First-principles data

tetragonal Ti4N5 (I4/m, no. 87) / LDA / average volume per atom: 9.7 Å³ per atom
hexagonal Mo2Co3Ni (P-6m2, no. 187) / PBEsol (remark: doubtful) / average volume per atom: 12.1 Å³ per atom
hexagonal Mo2CP (P63/mmc, no. 194) / r²SCAN / average volume per atom: 12.7 Å³ per atom
Fe3CoS4 (I-42m) / LDA / average volume per atom: 15.0 Å³ per atom
rhombohedral Pd2CuSn4 (R-3m, no. 166), -0.8% biaxial strain in the (10-10) plane / HSE06 / average volume per atom: 20.6 Å³ per atom
tetragonal AuIn3As2Te2 (P-4m2, no. 115), at 4 GPa / PBEsol / average volume per atom: 28.4 Å³ per atom
monoclinic Mg2SbAs3 (C2, no. 5) / optB86b-vdW / average volume per atom: 25.5 Å³ per atom
hexagonal Ni3Au2Bi (P-6m2, no. 187) / r²SCAN / average volume per atom: 16.8 Å³ per atom